{"compound": "Pd7Pt7Li2", "space_group": "No. 5", "system": "+1.5% equibiaxial strain in (001)", "method": "DFT (PBEsol)", "longest Pd–X distance (X = first-shell neighbor) [Å]": 2.778, "strain perpendicular to the (001) plane [%]": -1.223}